## zinc-blende gallium phosphide (space group #216), v$_{P}$, charge +2, spin 1/2, about C3v symmetry, nucleus: P with 4 Ga at 2.35 to 2.36 Å, 5.77 Å from the atom with the most spin, mean of 3 alike
HSE results
remark: this charge is never the stable one; the isotropic part lacks core polarization
A$_{iso}$(³¹P): 8.21 MHz
anisotropic part of the ³¹P hyperfine tensor, (A∥ − a$_{iso}$)/2: 2.53 MHz